The Ti–F complex (Ti_Si–F_i) in 4H-CSi (4H polytype, charge 0, spin 1/2, on the quasi-cubic site of Si, about Cs symmetry, nucleus: Si with 4 C at 1.81 to 1.96 Å and 1 Ti at 2.58 Å, 2.58 Å from the atom with the most spin) was studied in PBEsol on HSE06 geometries (remark: this charge is never the stable one), where its net spin on the atom (in its Voronoi cell) equals 0.048 electrons.

Within r2SCAN on HSE06 geometries, Al on Hf's site next to Sc on Hf's site in monoclinic HfO2 (P21/c) (charge -1, spin 1/2, about C1 symmetry, nucleus: Hf with 7 O at 2.07 to 2.22 Å, 3.14 Å from the atom with the most spin) (remark: this charge is never the stable one) is found to have a net spin on the atom (in its Voronoi cell) of -0.004 electrons.